{"formula": "Mg2ZnC3N6", "sg": "C2/m", "xc": "MVS", "hole effective mass (harmonic mean over directions) [mₑ]": 0.998}
{"formula": "Mg3CdO4", "sg": "R-3m", "xc": "rSCAN", "remark": "doubtful", "hole effective mass (harmonic mean over directions) [mₑ]": 0.997}
{"formula": "InAlBP3", "sg": "Cm", "xc": "DFT (PBEsol)", "hole effective mass (harmonic mean over directions) [mₑ]": 0.275, "Voigt–Reuss–Hill shear modulus [GPa]": 53.89, "Young's modulus (Voigt–Reuss–Hill average) [GPa]": 135.9, "isotropic Poisson ratio (VRH)": 0.261, "Vickers hardness (empirical model) [GPa]": 8.137}
{"formula": "MgGa₂HfO₆", "sg": "R3, No. 146", "xc": "AM05", "remark": "doubtful", "hole effective mass (harmonic mean over directions) [mₑ]": 2.268}